Computed values

| compound | case | method | remark | result |
|---|---|---|---|---|
| substitutional Mo on Si sites at the MoSi2(110)/TiN(111) interface (tetragonal MoSi2, Ti-terminated TiN) | antisite coverage of 1 per 0.71 nm², lattice matching 4:9 (surface cells), θ = 0.1°, ε(TiN) = 0.9%, 0.6% | r²SCAN | not checked against measurements; an idealized interface, with no sites tried inside the TiN | impurity segregation energy at the most favourable site with respect to a substitutional lattice site in bulk MoSi2 (negative = exothermic) -2.23 eV |
| reaction [Co(NH3)4(H2O)2]²⁺ + NH3 ⇌ [Co(NH3)5(H2O)]²⁺ + H2O in aqueous solution | - | r²SCAN-D4/SMD//B3LYP-D4 with 12 explicit outer waters | the same calculation in ωB97M-V/SMD missed its lab check; the method's mean absolute error on like measurements is 1.9 log units | log K for binding at 25 °C 0.2 |
| bare Au(111) | ordered monolayer of the thiol C18H38S (R-SH → RS* + ½ H2, R = octadecyl), 3.92 molecules per nm², 2 per cell | rev-vdW-DF2 | this kind of calculation missed its lab check; without the metal adatoms that real thiolates bind; such changes were mostly too negative; without the herringbone reconstruction | change in work function after coating (Δφ) -1.46 eV |
| pristine W(110) | reaction Hf(NEtMe)4 → C12H31HfN4* + H* (by C-H scission; Hf(NEtMe)4 = tetrakis(ethylmethylamido)hafnium), 1.13 nm² supercell | RPBE//r²SCAN+rVV10 | r2SCAN+rVV10 missed its lab check on barriers; crowded by its periodic images | reaction barrier from the adsorbed state 0.46 eV; TS energy relative to separated reactants 0.90 eV |
| interstitial hydrogen near the interface between amorphous SiO2 and the underlying amorphous InGaZnO4 | site in a-InGaZnO4 at 1.0 Å from interface no. 1, bound to 1 O in the +1 state and to 2 Ga in the -1 state | HISS | one site in one model; a metastable level in HSE06; the same calculation in HSE06 missed its lab check | ε(0/-1) − E_VBM, a-InGaZnO4 2.28 eV |
| wurtzite Al0.75Sc0.25N doped with 16.7% Y on the cation sites | cell and ions relaxed to zero stress, one Al28Sc12Y8N48 SQS cell, single ferroelectric domain | PBEsol | the same calculation in r2SCAN+rVV10 missed its lab check | piezo coefficient d33 35.9 pm/V; piezo coefficient d31 -13.6 pm/V; piezo coefficient d15 -3.5 pm/V; film piezoelectric modulus d33,f under substrate clamping, along c 15.87 pm/V |
| gaseous Ru(O)H2 | name: dihydridooxoruthenium | B2GP-PLYP-D3(BJ)//ωB97X-D3(BJ) | not checked against measurements | vertical IP 8.96 eV; adiabatic IE with rearrangement upon ionization 8.29 eV; vertical first electron affinity 1.17 eV; EA_ad 1.58 eV; E(neutral) − E(anion) at the anion's equilibrium geometry 1.99 eV |
| amorphous phase of Si3N4 | reaction Si-N + H2S → Si-SH + H-N of one molecule with one Si-N bond, in the pre-reaction complex at one representative 1.81 Å Si–N bond, attacked Si coordinated by 4 N, leaving N by 3 Si at 114° and 125° to that bond | r²SCAN+rVV10 | a learned potential made the glass; other bonds change too | atoms-in-molecules (AIM) charge on the Si undergoing attack 3.06 e; Bader charge q(N) of the leaving atom -2.24 e; net Bader charge on the reacting molecule's S -0.30 e; partial charge (Bader) on the transferred H 0.18 e |
| transition state in the aqueous oxidation of the Ge-Ge bond of GeH(GeH3)2-GeH3 (a cluster model of germanium) by HO2⁻ | 3 further explicit waters, etchant at 1 mol/L, one-step oxidation; at this point: 2 Ge-O bonds form, Ge-Ge breaks and O-O breaks | B3LYP-D4/C-PCM | - | germanium–germanium separation along the bond to the leaving group 2.797 Å; magnitude of the imaginary vibrational frequency 440 1/cm; Ge-O distance (forming bond) 2.645 Å; entering group–reaction centre–leaving group angle 41 degrees |
| amorphous phase of SiO2 | reaction Si-O + H2O → Si-OH + H-O of one molecule with one Si-O bond, one site chosen for a low-lying TS, d(Si–O) = 1.63 Å, ∠Si–O–Si = 117°, 4 O on the attacked Si, 2 Si on the leaving O | r²SCAN on r²SCAN+rVV10 geometries | barely checked against measurements; a learned potential made the glass; probably about 0.2 eV too low, to judge by coupled cluster on molecules; the attacked bond doesn't fully break | E_TS (vs. free gas + empty glass) 0.55 eV; transition-state energy above the molecule's lowest state beside the bond 0.79 eV |
| amorphous In-Ga-Zn oxide (In:Ga:Zn = 3:1:2) | In atom (neighbours O at 2.13, 2.13, 2.20 and 2.33 Å; nearest metal Zn at 3.07 Å; 2.05 Å from the defect) with the most spin in its sphere at an O vacancy (charge +1; the missing O was bonded to 3 In; nearest metals In at 2.1 Å, In at 2.3 Å, In at 3.0 Å, Zn at 3.4 Å and Zn at 3.4 Å) | HSE06 on r²SCAN geometries | a learned potential made the glass; it may ionize in a larger cell; this form is never the stable one in HSE06 | atomic s spin population ρ_s in the PAW sphere 0.163 electrons; p spin population ρ_p inside the atom's PAW sphere 0.077 electrons; n_d↑ − n_d↓ in the atom's PAW sphere 0.002 electrons |
| additional Ru atom in BPSG containing three B and two P atoms for every 14 Si atoms | charge state q = 0, lowest-energy site per supercell, averaged over supercells | DD-PBE0 on r²SCAN geometries | not checked against measurements; the glass is a bond-switching model | insertion energy relative to an isolated Ru atom -1.07 eV |
| Sr-doped monoclinic Hf0.75Zr0.25O2 (P21/c) with Sr on 3.12% of cation sites and charge-compensating vacancies on 1.56% of O sites | fully relaxed Hf23Zr8SrO63 supercell, one special quasi-random structure | r²SCAN+rVV10 | not checked against measurements | calculated bandgap (counting any defect levels) 4.18 eV |
| single-layer MoS2 with an amorphous HfO2 overlayer | O atom (bonded to 3 Hf at 1.96 to 2.19 Å; 2.3 Å from the defect's centre; 1.7 Å into the amorphous HfO2 from the interface) at an O vacancy (charge +2; 2.1 Å into the amorphous HfO2 from the interface) in a stack | PBEsol ΔSCF on HSE06+D3(BJ) geometries | atoms' shifts narrowly missed their lab check; one small model of the interface | O 1s XPS peak shift toward higher binding energy from the average position inside the amorphous HfO2 before the defect is introduced 0.90 eV; O 1s binding energy shift due to initial-state effects, relative to the line averaged over the interior of the amorphous HfO2 before the defect is introduced 0.90 eV; ΔBE(O 1s), final-state component, w.r.t. avg. BE inside defect-free a-HfO2 0.00 eV |
| zinc-blende GaAs | N interstitial, charge 0, spin 1/2, about C2v symmetry, nucleus: Ga with 4 As at 2.41 to 2.44 Å, 2.41 Å from the atom with the most spin, mean of 2 alike | HSE06 | the isotropic part lacks core polarization | ⁶⁹Ga A-tensor eigenvalue of least magnitude -43.8 MHz; middle principal value of A(⁶⁹Ga) by magnitude -44.6 MHz; ⁶⁹Ga principal hyperfine coupling constant (largest in magnitude) -52.0 MHz |
| gas-phase dissociative ionization e⁻ + GeH3(NEtMe) → GeH2(NEtMe)⁺ + H + 2 e⁻ | - | PBE0-D3(BJ)//ωB97X-D3(BJ) | not checked against measurements | thermochemical threshold at 0 K 9.60 eV |